{"formula": "a-SiBON (29.8 at.% Si, 4.9 at.% B, 62 at.% O and 3.3 at.% N)", "xc": "r²SCAN with HSE06's shift", "remark": "a learned potential made the glass", "calculated optical gap E_opt from Tauc extrapolation [eV]": 7.03, "real part of the refractive index at 633 nm": 1.496}
{"formula": "amorphous Hf80Ta15La5 oxide", "xc": "r²SCAN with HSE06's shift", "remark": "a learned potential made the glass", "calculated optical gap E_opt from Tauc extrapolation [eV]": 5.11, "real part of the refractive index at 633 nm": 2.099}
{"formula": "amorphous Hf57Al23Zr13La7 oxynitride with 12% N", "xc": "r²SCAN with HSE06's shift", "remark": "a learned potential made the glass", "calculated optical gap E_opt from Tauc extrapolation [eV]": 4.22, "real part of the refractive index at 633 nm": 2.123}
{"formula": "amorphous silicon lanthanum tellurium oxide (Si/(Si+La+Te) = 0.36, La/(Si+La+Te) = 0.14)", "xc": "r²SCAN with HSE06's shift", "remark": "a learned potential made the glass", "calculated optical gap E_opt from Tauc extrapolation [eV]": 3.93, "real part of the refractive index at 633 nm": 1.917}
{"formula": "amorphous Ti-doped GeO₂ (22 cation % Ti)", "xc": "r²SCAN with HSE06's shift", "remark": "a learned potential made the glass", "calculated optical gap E_opt from Tauc extrapolation [eV]": 4.92, "real part of the refractive index at 633 nm": 1.737}
{"formula": "amorphous Hf35Zr29Al20Si16 oxynitride with 30% N", "xc": "r²SCAN with HSE06's shift", "remark": "a learned potential made the glass", "calculated optical gap E_opt from Tauc extrapolation [eV]": 3.76, "real part of the refractive index at 633 nm": 2.168}
{"formula": "a-Se-As-S (8 at.% As and 5 at.% S, balance Se)", "xc": "r²SCAN with HSE06's shift", "remark": "a learned potential made the glass; this method failed a lab check: Tauc gap, between like materials", "calculated optical gap E_opt from Tauc extrapolation [eV]": 1.55}
{"formula": "a-Ge-Se-Sb (34 at.% Se and 19 at.% Sb, balance Ge)", "xc": "r²SCAN with HSE06's shift", "remark": "a learned potential made the glass; this method failed a lab check: Tauc gap, between like materials", "calculated optical gap E_opt from Tauc extrapolation [eV]": 0.480}
{"formula": "amorphous titanium hafnium yttrium oxide (Hf/(Ti+Hf+Y) = 0.32, Y/(Ti+Hf+Y) = 0.24)", "xc": "r²SCAN with HSE06's shift", "remark": "a learned potential made the glass", "calculated optical gap E_opt from Tauc extrapolation [eV]": 4.31, "real part of the refractive index at 633 nm": 2.193}
{"formula": "amorphous silicon zinc boron oxide (Zn/(Si+Zn+B) = 0.16, B/(Si+Zn+B) = 0.09)", "xc": "r²SCAN with HSE06's shift", "remark": "a learned potential made the glass", "calculated optical gap E_opt from Tauc extrapolation [eV]": 5.54, "real part of the refractive index at 633 nm": 1.517}
{"formula": "amorphous hafnium aluminum magnesium oxide (Al/(Hf+Al+Mg) = 0.15, Mg/(Hf+Al+Mg) = 0.15)", "xc": "r²SCAN with HSE06's shift", "remark": "a learned potential made the glass", "calculated optical gap E_opt from Tauc extrapolation [eV]": 5.69, "real part of the refractive index at 633 nm": 1.999}
{"formula": "a-AlBON (28.6 at.% Al, 14.1 at.% B, 43.5 at.% O and 13.7 at.% N)", "xc": "r²SCAN with HSE06's shift", "remark": "a learned potential made the glass", "calculated optical gap E_opt from Tauc extrapolation [eV]": 5.45, "real part of the refractive index at 633 nm": 1.705}